the solution-phase equilibrium [TaO(OH)4(H2O)]⁻ ⇄ [TaO(OH)5]²⁻ + H⁺ (solvent: water) was studied in PBE0-D3(BJ)/SMD//B3LYP-D4 with no outer waters and a literature proton hydration energy (remark: the same calculation in ωB97M-V/SMD missed its lab check; the method's mean absolute error on like measurements is 4.1 log units), where its pK_a at 25 °C equals 16.4.

Within r2SCAN, a Ga atom (neighbours O at 1.85, 1.87, 1.91 and 1.94 Å; nearest metal Ga at 2.66 Å; 2.3 Å from the defect) at an O vacancy holding one H (charge 0; as H on metal; the missing O was bonded to 2 Ga and 2 Zn; nearest metals Zn at 1.8 Å, Ga at 1.9 Å, Zn at 2.2 Å, Ga at 2.3 Å and Ga at 3.2 Å) in amorphous gallium zinc oxide with an atomic Ga:Zn ratio of 5:1 (remark: not checked against measurements; a learned potential made the glass; this method's Ga and In couplings were 30 to 70% too small in two measured radicals; the isotropic part lacks core polarization; this form is never the stable one in HSE06) is found to have a ⁶⁹Ga isotropic HFC constant of 411 MHz, a ⁶⁹Ga principal HFCC (smallest in magnitude) of 365 MHz, a ⁶⁹Ga HFC tensor principal value of intermediate magnitude of 373 MHz and a principal ⁶⁹Ga hyperfine coupling constant of largest magnitude of 495 MHz.

Within scalar-relativistic MP2, an isolated pair of neutral Na and Pb atoms (lowest electronic state found, relative to the separate atoms) (remark: not checked against measurements) is found to have a pair potential V(r) at r = 0.8 Å of 289.3 eV.

polar orthorhombic (Pca21) ZrO2 with Ti on 6.25% of the cation sites (epitaxially strained to the (111) plane of the polar phase at +1% biaxial strain, in its own lowest-energy orientation, single Zr30Ti2O64 SQS) was studied in LDA (remark: not checked against measurements), where its ΔE vs. polar Pca21 film equals 0.0 meV per formula unit.

Within rev-vdW-DF2, BHI2 on Mo(110) (remark: this method missed its lab check; some starts fell apart, so it may be short-lived) is found to have an energy of adsorption (negative = exothermic) of -1.40 eV and a formation energy relative to HI(g), BH3(g) and H2(g) of -2.67 eV.

Within PBE0-D3(BJ)//ωB97X-D3(BJ), the gas-phase dissociative ionization e⁻ + AlH2(nPr) → AlH2⁺ + nPr + 2 e⁻ (remark: not checked against measurements) is found to have a thermodynamic threshold (T = 0 K) of 10.32 eV.

Within LDA, polar orthorhombic Hf0.5Zr0.5O2 whose cation sites are 12.5% Al and 6.25% Ge, with 3.12% of the O sites vacant to compensate (fully relaxed, single Hf13Zr13Al4Ge2O62 SQS) (remark: not checked against measurements; the cell is held, and may deform if free) is found to have a mean optical dielectric constant of 5.01.

The reaction N-H* + Hf(NMe2)4 → N-Hf(NMe2)3* + HNMe2 (Hf(NMe2)4 = tetrakis(dimethylamido)hafnium) at a full inhibitor layer of (dimethylamino)trimethylsilane (bound by SiMe3(NMe2) + H* → SiC3H9* + C2H7N; 2.0 per nm²), less one molecule per cell, on (0001) surface of β-Si3N4 with 6.0 OH and 6.0 NH groups per square nanometre (at a gas pressure of 10 Pa, in a 1.50 nm² simulation cell) was studied in transition-state theory on ωB97M-V//r²SCAN+rVV10 (remark: not checked against measurements; an unconfirmed saddle; other bonds change too; the slab has a lower form; with estimated vibrations), where its log10 of the surface reaction rate constant relative to the adsorbed state, k in s⁻¹, T = 250 °C equals -1.0.